First-principles data

With transition-state theory on r2SCAN+rVV10, we obtain for the reaction C3H9Si* + H2 → C3H10Si + H* at a full inhibitor layer of (dimethylamino)trimethylsilane (bound by SiMe3(NMe2) + H* → SiC3H9* + C2H7N; 2.8 per nm²) on wz-CoO(0001) with 5.7 bridging OH nm⁻², as a model of the native oxide on cobalt (supercell area 1.40 nm², p<sub>gas</sub> = 10 Pa) (remark: this method missed its lab check on layers' densities and losses; with estimated vibrations) a log10 of the net rate per site in s⁻¹, ignoring competing reactions (150 °C) of -16.2, a log10 of the net rate per site in s⁻¹, ignoring competing reactions (250 °C) of -12.5, a log10 of the net rate per site in s⁻¹, ignoring competing reactions (350 °C) of -10.0 and a log10 of the net rate per site in s⁻¹, ignoring competing reactions (450 °C) of -8.2.
Calculations on the reaction RuCpEt(CO)2 → Ru(C5H5)(CO)2* + Et* (RuCpEt(CO)2 = dicarbonyl(cyclopentadienyl)(ethyl)ruthenium) on clean TiN(100) (supercell area 1.16 nm², p<sub>gas</sub> = 10 Pa) with transition-state theory on optB88-vdW//r2SCAN+rVV10 (remark: r2SCAN+rVV10 missed its lab check on sticking probabilities; a structure isn't fully relaxed) yield a Arrhenius activation energy of the reaction from the adsorbed state (250 °C) of 1.23 eV, a log10 of the rate constant of the reaction from the adsorbed state in s⁻¹ (250 °C) of 3.4, a log10 of the reverse rate constant in s⁻¹ (250 °C) of -3.4 and a log10 of the reaction probability per collision (250 °C) of -1.7.
With rev-vdW-DF2//r2SCAN+rVV10, we obtain for the reaction Ru(tmm)(CO)3 → Ru(tmm)(CO)2* + CO (Ru(tmm)(CO)3 = tricarbonyl(trimethylenemethane)ruthenium) on amorphous HfO<sub>2</sub> with no terminating surface groups (lateral cell area: 1.19 nm²) (remark: not checked against measurements; one patch of a glass that a learned potential made) a reaction energy (from the separated reactants to the adsorbed products) of -0.18 eV and a reaction energy (from the separated reactants to the separated products) of 0.04 eV.
Calculations on the reaction [C4H9O3P]H* + MoF6 → [C4H9O3P]MoF5* + HF at a full inhibitor layer of butylphosphonic acid (bound by BuPO3H2 → PC4H10O3* + ½ H2; 5.9 per nm²) on clean (110) surface of molybdenum (lateral cell area: 1.54 nm²) with r2SCAN+rVV10 (remark: not checked against measurements; from a constrained structure, not a true saddle; its electronic state is in doubt; the adsorbed precursor is ionized, so this holds only at about one per cell) yield an activation barrier (from the adsorbed state) of 4.32 eV.
With r2SCAN+rVV10, we obtain for HfCl4 adsorbed on a full inhibitor layer of (dimethylamino)dimethyl(3,3,3-trifluoropropyl)silane (bound by SiMe2(C2H4CF3)(NMe2) → SiC7H15NF3* + ½ H2; 1.9 per nm²), less one molecule per cell, on clean (0001) surface of ruthenium (lateral cell area: 1.57 nm²) (remark: not checked against measurements) a molecular adsorption energy (negative if bound) of -3.20 eV.
Calculations on the initial uptake of SnCl4 with no inhibitor on hydrogen-terminated silicon (100) (2×1, one hydrogen per dimer atom) compared to amorphous SiO<sub>2</sub> with 4.1 OH groups per square nanometer (P<sub>prec</sub> = 10 Pa) with transition-state theory on optB88-vdW//r2SCAN+rVV10 (no better than guessing on published processes) (remark: r2SCAN+rVV10 missed its lab check on sticking probabilities; first steps on ideal surfaces, not a film's selectivity; one patch of a glass that a learned potential made; the slab has a lower form; this approach missed its lab check on selectivity; uptake on H-terminated Si is rough; uptake on SiO2 may be too low) yield a log10 of the uptake rate on H-terminated Si over that on SiO2 (400 °C) of -3.9 and a log10 of the uptake rate on H-terminated Si over that on SiO2 (550 °C) of -2.9.
Calculations on the reaction AlEt3 → AlEt2* + Et* (AlEt3 = triethylaluminium) at a full inhibitor layer of aniline (bound by aniline → C6H6N* + ½ H2; 2.7 per nm²), less one molecule per cell, on bare W(110) (1.48 nm² cell, gas at 10 Pa) with transition-state theory on optB88-vdW//r2SCAN+rVV10 (remark: not checked against measurements; the product can fall back, so it assumes a further step that takes 1 s; with estimated vibrations) yield a log10 of the net rate per site in s⁻¹, ignoring competing reactions (150 °C) of 2.2, a log10 of the net rate per site in s⁻¹, ignoring competing reactions (250 °C) of 1.8 and a log10 of the net rate per site in s⁻¹, ignoring competing reactions (350 °C) of -0.1.
Calculations on H2 adsorbed on hydroxylated monoclinic ZrO2(-111), with 4.5 bridging OH per nm², carrying the product of O-H* + RuCpEt(CO)2 → O-RuEt(CO)2* + CpH (1.33 nm² cell) with r2SCAN+rVV10 (remark: not checked against measurements; the reference surface relaxed to a lower form) yield a molecular adsorption energy (negative if bound) of -0.08 eV.
Calculations on the reaction Si-H* + HfCp(NMe2)3 → Si-Hf(C5H5)(NMe2)2* + HNMe2 (HfCp(NMe2)3 = (cyclopentadienyl)tris(dimethylamido)hafnium) on Si(100)-(2×1):NH<sub>2</sub>,H (one pair per dimer, NH<sub>2</sub> confined to one side of the dimer row) (lateral cell area: 1.18 nm²) with rev-vdW-DF2//r2SCAN+rVV10 (remark: not checked against measurements) yield a reaction energy (from the separated reactants to the adsorbed products) of -0.01 eV, a reaction energy (from the separated reactants to the separated products) of 0.17 eV and a desorption energy of the gaseous product of 0.19 eV.
Calculations on tricarbonyl(trimethylenemethane)ruthenium adsorbed on amorphous Al<sub>2</sub>O<sub>3</sub> with no terminating surface groups (supercell area 1.11 nm², p<sub>gas</sub> = 10 Pa) with transition-state theory on r2SCAN+rVV10 (remark: one patch of a glass that a learned potential made; the adsorbed molecule has a nearly broken bond) yield a log10 of the equilibrium fractional coverage by the intact molecule, ignoring reactions (250 °C) of -1.5.
Calculations on the reaction Ru(tmm)(CO)3 → Ru(tmm)(CO)2* + CO* (Ru(tmm)(CO)3 = tricarbonyl(trimethylenemethane)ruthenium) at a full inhibitor layer of acetic acid (bound by AcOH → C2H3O2* + ½ H2; 7.2 per nm²) on clean (111) surface of platinum (lateral cell area: 1.67 nm²) with optB88-vdW//r2SCAN+rVV10 (remark: not checked against measurements; from a constrained structure, not a true saddle; the inhibitors move aside, over an unknown barrier) yield a transition-state energy (relative to the separated reactants) of 3.24 eV, an activation barrier (from the adsorbed state) of 3.68 eV and a shift of the transition-state energy by the inhibitor (inhibited less uninhibited surface, each at its best site) of 6.27 eV.
With rev-vdW-DF2//r2SCAN+rVV10, we obtain for the reaction Ru(C5H5)* + H2 → RuH* + CpH on AlN(0001), with NH2 on three in four of the top Al atoms and NH3 on the rest, carrying the product of N-H* + RuCp2 → N-Ru(C5H5)* + CpH (lateral cell area: 1.00 nm²) (remark: not checked against measurements; the polar slab has an unscreened field; the reference surface relaxed to a lower form) a reaction energy (from the separated reactants to the adsorbed products) of 1.04 eV.
With transition-state theory on r2SCAN+rVV10, we obtain for the reaction Hf(NMe2)4 → Hf(NMe2)3* + NMe2* (Hf(NMe2)4 = tetrakis(dimethylamido)hafnium) at a full inhibitor layer of isopropanol (bound by iPrOH → C3H7O* + ½ H2; 3.4 per nm²) on clean (111) surface of copper (supercell area 1.48 nm², p<sub>gas</sub> = 10 Pa) (remark: not checked against measurements; from a constrained structure, not a true saddle; the inhibitors move aside, over an unknown barrier; with estimated vibrations) a log10 of the prefactor of the reaction from the adsorbed state in s⁻¹ (250 °C) of 9.9 and a log10 of the rate constant of the reaction from the adsorbed state in s⁻¹ (250 °C) of -11.5.
Calculations on the reaction [C9H21NO3Si]H* + Hf(NMe2)4 → [C9H21NO3Si]Hf(NMe2)3* + HNMe2 (Hf(NMe2)4 = tetrakis(dimethylamido)hafnium) at a full inhibitor layer of (3-aminopropyl)triethoxysilane (bound by APTES → SiC9H22NO3* + H*; 1.7 per nm²) on a-Si<sub>3</sub>N<sub>4</sub> surface bearing 4.3 NH<sub>2</sub> groups and 4.3 NH groups per nm² (supercell area 1.16 nm², p<sub>gas</sub> = 10 Pa) with transition-state theory on ωB97M-V//r2SCAN+rVV10 (remark: not checked against measurements; an unconfirmed saddle; its edge-sharing tetrahedra may be unusually reactive; one patch of a glass that a learned potential made; the reference layer relaxed to a lower form; the slab has a lower form; with estimated vibrations) yield a Arrhenius activation energy of the reaction from the adsorbed state (250 °C) of 0.69 eV, a log10 of the rate constant of the reaction from the adsorbed state in s⁻¹ (250 °C) of 6.5, a log10 of the reverse rate constant in s⁻¹ (250 °C) of 7.1 and a log10 of the reaction probability per collision (250 °C) of -8.4.
With transition-state theory on optB88-vdW//r2SCAN+rVV10, we obtain for HfCl4 adsorbed on α-cristobalite SiO2(101) with 4.9 OCH3 per nm² (1.63 nm² cell) (remark: not checked against measurements) a Arrhenius activation energy of molecular desorption (250 °C) of 0.94 eV, a log10 of the rate constant of molecular desorption in s⁻¹ (150 °C) of 5.9, a log10 of the rate constant of molecular desorption in s⁻¹ (250 °C) of 8.1, a log10 of the rate constant of molecular desorption in s⁻¹ (350 °C) of 9.5 and a log10 of the rate constant of molecular desorption in s⁻¹ (450 °C) of 10.5.
Calculations on the reaction Ru(PhEt)* + H2 → RuH(PhEt·H)* on amorphous WO3 with 4.1 OH per nm² (a model of tungsten's native oxide), carrying the product of Ru(PhEt)(Et-chd) → Ru(PhEt)* + Et-chd (lateral cell area: 1.46 nm²) with optB88-vdW//r2SCAN+rVV10 (remark: not checked against measurements; its electronic state is in doubt; one patch of a glass that a learned potential made; the precursor's own reaction is doubtful) yield a reaction energy (from the separated reactants to the adsorbed products) of 0.14 eV.